## C at the coincidence interface of Cu(111) with Mo(110), one solute atom per 1.11 nm², matched at 10:8 surface cells, rotated by 5.3°, Mo strained by 0.3% and -1.7%
RPBE results
remark: not checked against measurements; an idealized interface, with no sites tried inside the Mo
solute trapping energy at the most stable trap site relative to an interstitial site in bulk Cu, negative if trapped: -2.03 eV

## H segregated to the coincidence interface between Cu(111) and Al-terminated wurtzite AlN(0001), one solute atom per 0.72 nm², matched at 13:9 surface cells, rotated by 13.9°, AlN strained by -2.2% and -2.2%
DFT-PBEsol results
remark: not checked against measurements; an idealized interface, with no sites tried inside the AlN
solute trapping energy at the most stable trap site relative to an interstitial site in bulk Cu, negative if trapped: -0.19 eV